{"formula": "Sr2TaNbF14", "sg": "Pm", "case": "-0.75% biaxial strain in the (001) plane", "xc": "r2SCAN", "volume [Å³/atom]": 13.0}
{"formula": "orthorhombic Ba2Sr3Pd", "sg": "Immm, no. 71", "case": "-2.4% (001) biaxial strain", "xc": "HSE06", "calculated band gap [eV]": 0.00}
{"formula": "tetragonal AlP (aluminum phosphide)", "sg": "P42/mnm, no. 136", "case": "-3% (100) biaxial strain", "xc": "PET-OMat-S+D3(BJ) (machine-learned potential)", "energy relative to the unstrained cell [meV/atom]": 6.221, "mean in-plane stress, positive in tension [GPa]": -1.911}
{"formula": "trigonal MgBeZn2S4", "sg": "P3m1, no. 156", "xc": "SevenNet-0 (machine-learned potential)", "lowest optical phonon at the zone centre (negative if imaginary) [cm⁻¹]": 57.90}
{"formula": "trigonal ordered Mg1.5Zn0.5PtSi", "sg": "P3m1, no. 156", "xc": "LDA", "energy of formation [eV/atom]": -0.63}
{"formula": "tetragonal Ti2Zn2NiCuAl2", "sg": "P-4m2, no. 115", "xc": "HSE06", "density of states within about 0.2 eV of the Fermi level [states/eV per atom]": 0.370}
{"formula": "tetragonal RbNaCdSnS4", "sg": "I-4, no. 82", "xc": "SCAN", "hole mass (harmonic mean over directions) [m_e]": 0.986}
{"formula": "orthorhombic ZrVNiSi3", "sg": "Amm2, no. 38", "xc": "WC", "calculated band gap [eV]": 0.00}
{"formula": "tetragonal AgCu2", "sg": "I4/mcm, no. 140", "xc": "PBEsol", "resistivity times mean free path, ρλ (along c) [10⁻¹⁶ Ω m²]": 10.99}
{"formula": "tetragonal HfMoSn", "sg": "I4mm, no. 107", "xc": "PET-OMat-S (machine-learned potential)", "remark": "without LO-TO splitting", "top optical phonon [cm-1]": 194}
{"formula": "WMo5", "sg": "P-3m1", "xc": "HSE06", "calculated band gap [eV]": 0.00}
{"formula": "tetragonal YVO4 (yttrium orthovanadate)", "sg": "I41/amd, no. 141", "case": "at 1.5 gigapascals", "xc": "r2SCAN", "lattice constant a [Å]": 7.101, "lattice constant c [Å]": 6.282, "density [g/cm³]": 4.274, "mean distance to the nearest neighbour [Å]": 1.805, "shortest distance from V to its first shell of neighbours [Å]": 1.709, "longest distance from V to its first shell of neighbours [Å]": 1.709, "experimental value": "YVO4 (I41/amd) at ambient pressure: density 4.22 g/cm³ (298 K); YVO4 (zircon, I41/amd) at ambient pressure: a = 7.12, c = 6.29 Å"}
{"formula": "tetragonal PbMoSe4", "sg": "I41/a, no. 88", "xc": "mBJ", "calculated band gap [eV]": 0.49}
{"formula": "orthorhombic RuC2", "sg": "Immm, no. 71", "xc": "HSE06", "transverse speed of sound in a polycrystal [km/s]": 4.972, "elastic Debye temperature [K]": 786.3}
{"formula": "cubic Co3NiSi8", "sg": "Pm-3m, no. 221", "case": "+4.5% (110) biaxial strain", "xc": "MS-B86bl", "volume [Å³/atom]": 13.2}
{"formula": "zinc gallate spinel", "case": "-1% uniaxial deformation along [111]", "xc": "HSE06", "calculated band gap [eV]": 4.42}